First-principles data

formula  space group  theory  remark  energy of formation [eV per atom]
SnTiCd2O6  #146  LDA  doubtful: it includes the strain energy of another functional's geometry  -2.13